[r2SCAN] Cu in Fm-3m, (111) cleavage through a layer of substitutional Zr on Cu sites, 4.52 Zr atoms/nm² (1 per 4 primitive surface cells), charge-neutral supercell, cleaved between atomic layers 2.06 Å apart: decohesion energy without relaxation at a separation of 2.2 Å beyond the equilibrium interplanar spacing = 2.581 J/m2, ideal work of separation (rigid, fully separated) = 2.830 J/m2
[r2SCAN] Al in Fm-3m, cleavage through a sheet of P on Al sites in the (111) plane, 3.63 P per nm² or 1 per 4 primitive cells of the plane, neutral cell, cut between atomic planes 2.30 Å apart: decohesion energy without relaxation at a separation of 2.2 Å beyond the equilibrium interplanar spacing = 1.491 J/m2, ideal work of separation (rigid, fully separated) = 1.687 J/m2